DFT results

GW (G0W0 from r2SCAN) run on SiGe in P3̄m1, trigonal finished: calculated band-gap energy = 1.12 eV [expt.: Si0.5Ge0.5 (alloy, amorphous): optical gap 1.45 eV (film, hydrogenated a-Si,Ge:H, about 50 at.% Ge, glow discharge, Tauc plot)]
r2SCAN+D3(BJ) run on tetragonal perovskite strontium stannate, -3.6% uniaxial strain parallel to [110] finished: absorption edge at α = 10 μm⁻¹ = 4.370 eV, spectral reflectance at 589 nm = 11.12 %, real part of the complex refractive index at 589 nm = 2.001, extinction coefficient κ (λ = 589 nm) = 0.000, real part of the complex refractive index at 193 nm = 2.297, extinction coefficient κ (λ = 193 nm) = 0.304
SevenNet-0 (machine-learned potential) run on Zr₂Ti₂BiSb in I4mm, tetragonal finished: ΔH_f = -0.51 eV per atom
r2SCAN+D3(BJ) run on Ga₂Al₄P₅As in P3m1, trigonal, ε_biax = -1.5% in the (0001) plane finished: calculated band-gap energy = 1.49 eV
r2SCAN run on Ni₈AuInSn₂ in P3m1, trigonal, pressurized to 8 GPa finished: V/N = 12.8 Å3/atom
MACE-MPA-0 (machine-learned potential) run on Sn₂PtS₆, 2D form finished: lowest optical phonon frequency at Γ (imaginary shown as negative) = 47.80 1/cm
PBEsol run on KYO2 in P63/mmc, at 10 GPa finished: V/N = 14.3 Å3/atom
PBEsol run on TiNbW₂Al₁₂ in Pmmm, orthorhombic finished: bulk modulus K = 138 GPa
PET-OMAD-S (machine-learned potential) run on Ti₃Mo₅ in Imm2, orthorhombic (remark: without LO-TO splitting) finished: highest-frequency Γ mode without LO–TO splitting = 282 1/cm
r2SCAN run on Ta₂NiPt in Pmm2, orthorhombic, pressurized to 2 GPa finished: V/N = 15.2 Å3/atom
r2SCAN run on PuIn2 in Cmmm, +2.25% biaxial strain in the (100) plane (remark: not the ground state; doubtful: it relaxed to a cell whose proportions differ from the given one's by over 8%) finished: electronic density of states near the Fermi level (within about 0.4 eV) = 1.337 states/eV per atom, highest spin moment of any atom = 5.347 Bohr magnetons, strain energy per atom = 4.095 meV/atom, average of the two in-plane principal stresses (tension taken as positive) = 1.887 GPa
PBEsol run on Sr₃NiAs₂O₉ in P3̄m1, trigonal finished: ΔH_f = -2.00 eV per atom
MS0 run on C₂₆H₂₆Br₂N₂O₃ in P1̄, triclinic (remark: doubtful) finished: hole effective mass (harmonic mean over directions) = 2.261 m_e
r2SCAN run on CaSc2Pt3 in P4/mmm, -3% uniaxial strain along [001] finished: V/N = 18.7 Å3/atom
r2SCAN run on Li2ZnGeS4 in Pmn21 (remark: doubtful) finished: electron effective mass m* = 0.33 m_e
rSCAN run on Co₃Ge₂Se₂ in R3̄m, rhombohedral finished: calculated band-gap energy = 0.00 eV
PBEsol run on Mg₂SnSiN₄ in I4̄2m, tetragonal, pressurized to 1.5 GPa finished: calculated band-gap energy = 1.38 eV
B1WC run on CaMgZr₂O₆ in Pmn2₁, orthorhombic finished: calculated minimum direct band gap = 5.539 eV
PBEsol run on ZnYAlSeTe₃ in P1, triclinic finished: ΔH_f = -0.73 eV per atom
r2SCAN+rVV10 run on CrGe2F6 in P-1 finished: net magnetization = 0.44 μB/atom
r2SCAN run on Co₅Si in Cmmm, orthorhombic, FM finished: calculated band-gap energy = 0.00 eV
SOGGA run on V6MnCo in Amm2 (remark: doubtful: it includes the strain energy of another functional's geometry) finished: E − E(P4/mmm ordering) = 4.324 meV/atom
HSE06 run on CaIn2GeO6 in R-3, R-3 order with 20% unlike pairs (remark: doubtful: it includes the strain energy of another functional's geometry) finished: ΔH_f = -1.95 eV per atom
HSE06 run on Ca₂LaPt₂PdPb₃ in Amm2, orthorhombic finished: ΔH_f = -0.86 eV per atom